Within detailed balance with unit sticking on optB88-vdW//rev-vdW-DF2, AlH3(N(CH3)3) adsorbed on Mo(110) (remark: the same calculation in rev-vdW-DF2 missed its lab check on binding energies; some starts fell apart, so it may be short-lived) is found to have a log10 k<sub>des</sub>(200 °C) in s⁻¹ of -18.3, a log10 k<sub>des</sub>(300 °C) in s⁻¹ of -12.1 and a log10 k<sub>des</sub>(400 °C) in s⁻¹ of -7.8. Within detailed balance with unit sticking on r2SCAN+rVV10//rev-vdW-DF2, HF adsorbed on the Si-terminated NiSi<sub>2</sub>(111) surface (remark: the same calculation in rev-vdW-DF2 missed its lab check on binding energies) is found to have a log10 k<sub>des</sub>(200 °C) in s⁻¹ of 11.8, a log10 k<sub>des</sub>(300 °C) in s⁻¹ of 12.1 and a log10 k<sub>des</sub>(400 °C) in s⁻¹ of 12.2. CH<sub>3</sub>NCH<sub>2</sub> adsorbed on the Si-terminated NbSi<sub>2</sub>(10-12) surface was studied in detailed balance with unit sticking on optB88-vdW//rev-vdW-DF2 (remark: the same calculation in rev-vdW-DF2 missed its lab check on binding energies), where its log10 k<sub>des</sub>(200 °C) in s⁻¹ equals -0.5, its log10 k<sub>des</sub>(300 °C) in s⁻¹ equals 2.7 and its log10 k<sub>des</sub>(400 °C) in s⁻¹ equals 5.0. Within detailed balance with unit sticking on rev-vdW-DF2, Ru(MeCp)2 adsorbed on Ru(0001) (remark: this method missed its lab check on binding energies) is found to have a log10 k<sub>des</sub>(200 °C) in s⁻¹ of 3.5, a log10 k<sub>des</sub>(300 °C) in s⁻¹ of 5.9 and a log10 k<sub>des</sub>(400 °C) in s⁻¹ of 7.5. SiCl3N(CH3)2 adsorbed on Si-terminated ZrSi2(021) (axes c < a < b) was studied in detailed balance with unit sticking on optB88-vdW//rev-vdW-DF2 (remark: the same calculation in rev-vdW-DF2 missed its lab check on binding energies), where its log10 k<sub>des</sub>(200 °C) in s⁻¹ equals 9.5, its log10 k<sub>des</sub>(300 °C) in s⁻¹ equals 10.8 and its log10 k<sub>des</sub>(400 °C) in s⁻¹ equals 11.7. Within detailed balance with unit sticking on optB88-vdW//rev-vdW-DF2, AlCl3 adsorbed on the Rh (211) facet (remark: the same calculation in rev-vdW-DF2 missed its lab check on binding energies; some starts fell apart, so it may be short-lived) is found to have a log10 k<sub>des</sub>(200 °C) in s⁻¹ of -14.0, a log10 k<sub>des</sub>(300 °C) in s⁻¹ of -8.7 and a log10 k<sub>des</sub>(400 °C) in s⁻¹ of -5.1. Within detailed balance with unit sticking on r2SCAN+rVV10//rev-vdW-DF2, I2 adsorbed on Si-terminated MnP-type RhSi(011) (axes b < a < c) (remark: the same calculation in rev-vdW-DF2 missed its lab check on binding energies; some starts fell apart, so it may be short-lived) is found to have a log10 k<sub>des</sub>(200 °C) in s⁻¹ of 2.8, a log10 k<sub>des</sub>(300 °C) in s⁻¹ of 4.9 and a log10 k<sub>des</sub>(400 °C) in s⁻¹ of 6.4. Within detailed balance with unit sticking on optB88-vdW//rev-vdW-DF2, AlBr<sub>3</sub> adsorbed on the Al-terminated Al<sub>3</sub>Ti(110) surface (remark: the same calculation in rev-vdW-DF2 missed its lab check on binding energies) is found to have a log10 k<sub>des</sub>(200 °C) in s⁻¹ of -5.7, a log10 k<sub>des</sub>(300 °C) in s⁻¹ of -1.9 and a log10 k<sub>des</sub>(400 °C) in s⁻¹ of 0.8. Within detailed balance with unit sticking on optB88-vdW//rev-vdW-DF2, AlBrI2 adsorbed on Al-terminated Al3Ta(110) (remark: the same calculation in rev-vdW-DF2 missed its lab check on binding energies) is found to have a log10 k<sub>des</sub>(200 °C) in s⁻¹ of -8.8, a log10 k<sub>des</sub>(300 °C) in s⁻¹ of -4.3 and a log10 k<sub>des</sub>(400 °C) in s⁻¹ of -1.1. Within detailed balance with unit sticking on rev-vdW-DF2, RuO4 adsorbed on Ru/Si-terminated CsCl-type RuSi(110) (remark: this method missed its lab check on binding energies) is found to have a log10 k<sub>des</sub>(200 °C) in s⁻¹ of -32.5, a log10 k<sub>des</sub>(300 °C) in s⁻¹ of -23.8 and a log10 k<sub>des</sub>(400 °C) in s⁻¹ of -17.7. SiBr<sub>2</sub>* on Si-terminated TiSi(210) (cell axes b < c < a) was studied in detailed balance with unit sticking on r2SCAN+rVV10//rev-vdW-DF2 (remark: the same calculation in rev-vdW-DF2 missed its lab check on binding energies), where its log10 k<sub>des</sub>(200 °C) in s⁻¹ equals -12.3, its log10 k<sub>des</sub>(300 °C) in s⁻¹ equals -7.3 and its log10 k<sub>des</sub>(400 °C) in s⁻¹ equals -3.7. Within detailed balance with unit sticking on rev-vdW-DF2, SiH<sub>3</sub>I adsorbed on Ni-terminated δ-Ni<sub>2</sub>Si(100) (axes b < a < c) (remark: this method missed its lab check on binding energies) is found to have a log10 k<sub>des</sub>(200 °C) in s⁻¹ of -7.6, a log10 k<sub>des</sub>(300 °C) in s⁻¹ of -3.4 and a log10 k<sub>des</sub>(400 °C) in s⁻¹ of -0.5.